{"compound": "aluminium monoiodide (AlI)", "space_group": "P6₃/mmc", "method": "WC", "density of states within about 0.2 eV of the Fermi level [states/eV per atom]": 0.162, "mean Fermi velocity [10⁵ m/s]": 5.570}
{"compound": "Sn3Si5", "space_group": "P-4m2", "system": "on the lattice of Ge3Si5", "method": "LDA", "density of states within about 0.2 eV of the Fermi level [states/eV per atom]": 0.045}
{"compound": "NbRuRhCu", "space_group": "P4mm", "method": "PBE", "density of states within about 0.2 eV of the Fermi level [states/eV per atom]": 0.447, "mean Fermi velocity [10⁵ m/s]": 3.971}
{"compound": "rock-salt lanthanum monoselenide", "method": "PBE", "density of states within about 0.2 eV of the Fermi level [states/eV per atom]": 0.531, "mean Fermi velocity [10⁵ m/s]": 8.125}